First-principles data

We ran r2SCAN on r2SCAN+rVV10 geometries on a surface Mo atom (bonded to H and 10 Mo; level with the adsorbate-free surface's top heavy atom) beside reacted Hf(MeCp)2Me(OMe) (rearranged) on clean (110) surface of molybdenum (coverage 0.65 per nm²) (remark: other products may be lower) and found that its Bader charge of Mo (ground state) is 0.12 e and its Bader charge of Mo (with the core hole, counting its charge) is -0.32 e.
When Cl on S's site next to P on S's site in 2H-MoS2 (space group P63/mmc) (2H polytype, at the measured lattice, charge 0) is calculated with r2SCAN, the Bader charge of Mo (mean over 3 atoms 1.8 Å from the defect's centre) is 1.15 e and the Bader charge of S (mean over 11 atoms 3.5 Å from the defect's centre) is -0.62 e.